Calculated properties

scalar-relativistic LDA gives the sodium–bromine neutral-atom pair in isolation (lowest-energy state found, with respect to the isolated atoms) (remark: not checked against measurements) an interaction energy at a separation of 1.1 Å of 42.00 eV, an interaction energy at a separation of 1.2 Å of 28.52 eV, an interaction energy at a separation of 1.3 Å of 19.33 eV, an interaction energy at a separation of 1.4 Å of 12.67 eV, an interaction energy at a separation of 1.5 Å of 7.706 eV and an interaction energy at a separation of 1.6 Å of 4.019 eV. scalar-relativistic PBE0 gives the palladium–tellurium neutral-atom pair in isolation (lowest-energy state found, with respect to the isolated atoms) (remark: not checked against measurements) an interaction energy at a separation of 0.35 Å of 8999.4 eV, an interaction energy at a separation of 0.4 Å of 6224.1 eV, an interaction energy at a separation of 0.45 Å of 4507.5 eV, an interaction energy at a separation of 0.5 Å of 3356.2 eV, an interaction energy at a separation of 0.6 Å of 1909.2 eV and an interaction energy at a separation of 0.7 Å of 1099.7 eV.